First-principles data

DFT-PBEsol gives hexagonal TaZrN2 (P-6, #174) (on the lattice of TaRuN2) (remark: doubtful) an electronic density of states near the Fermi level (within about 0.4 eV) of 0.405 states/eV per atom.

DFT (LDA) predicts that trigonal HfReS3Se (P3m1, #156) (on the lattice of MoReS3Se) has an electronic density of states near the Fermi level (within about 0.2 eV) of 0.843 states/eV per atom.